{"formula": "intermetallic Sc4AuGa3", "sg": "P4/mmm", "xc": "r2SCAN meta-GGA", "average volume per atom [Å3/atom]": 19}
{"formula": "intermetallic CaIn2Ga2 (100)", "sg": "I4/mmm", "case": "9.1 Å film", "xc": "DFT (PBEsol)", "work function Φ [eV]": 4.0}
{"formula": "Pt5 Se8 Te2", "sg": "P-1", "case": "Sb atom occupying a Se lattice site (site 1 of 4), 1 in 16", "xc": "SevenNet-l3i5 (machine-learned potential)", "remark": "doubtful: it includes the strain energy of another functional's geometry", "ΔE_sub [eV]": 0.1}
{"formula": "SrPdAgSi2 (strontium palladium silver silicide)", "sg": "I-4m2", "case": "La atom occupying a Sr lattice site, 1 in 5", "xc": "DFT (PBEsol)", "electronic DOS in a window of about ±0.4 eV centered on the Fermi energy [states/eV per atom]": 0.428}
{"formula": "manganese hexafluorotitanate (001)", "sg": "Fm-3m", "case": "4.0 Å film", "xc": "r2SCAN meta-GGA", "maximum atom-resolved spin moment [Bohr magnetons]": 4.324}
{"formula": "CoPtCuAl5", "sg": "P4mm", "xc": "DFT (PBEsol)", "bulk modulus B [GPa]": 128}
{"formula": "C6 Si5 Sn1", "sg": "Pmm2", "case": "Bi atom occupying a Sn lattice site, 1 in 6", "xc": "r²SCAN+SOC", "remark": "doubtful", "ΔE_sub [eV]": 3.2}
{"formula": "intermetallic CaMgCu (100)", "sg": "Pbcm", "case": "5.7 Å film", "xc": "HSEsol", "calculated energy band gap [eV]": 0.0}
{"formula": "Cs2TlSb (cesium thallium antimonide)", "sg": "P2_1/m", "case": "(010) facet, 7.1 Å film", "xc": "DFT (PBEsol)", "IP [eV]": 2.4}
{"formula": "Cr3As", "sg": "Pm-3n", "case": "neutral C interstitial, 32-atom cell, from the pure elements", "xc": "SevenNet-l3i5 (machine-learned potential)", "E_f [eV]": 3.4}
{"formula": "LiAuC2 (lithium gold carbide)", "sg": "P-6m2", "case": "(11-20) facet, 5.6 Å film", "xc": "r2SCAN meta-GGA", "EA [eV]": 4.1}
{"formula": "Pt1 S4 Se2 Sn2", "case": "neutral Sn vacancy defect (next to 3 S and 3 Se) in a sheet, 27-atom cell", "xc": "rev-vdW-DF2", "remark": "doubtful", "IP [eV]": 6.2}
{"formula": "CdHg2Zn2Se5 (cadmium mercury zinc selenide)", "sg": "Imm2", "case": "(010) facet, 4.2 Å film", "xc": "HSE06 hybrid DFT", "EA [eV]": 3.7}
{"formula": "S1 Si1 Y2 (110)", "sg": "I4_1/amd", "case": "9.9 Å film", "xc": "r²SCAN+SOC", "specific surface energy [J m-2]": 1.5}
{"formula": "C1 Hf5 N4", "sg": "I4/mmm", "case": "neutral N vacancy defect (site 1 of 2), 50-atom cell, from the pure elements", "xc": "PET-OMat-S (machine-learned potential)", "E_f [eV]": 3.5}
{"formula": "VCo6Ge6", "sg": "P6/mmm", "case": "(10-11) surface, 3.7 Å film", "xc": "DFT (PBEsol)", "net magnetization [μB/atom]": 0.4}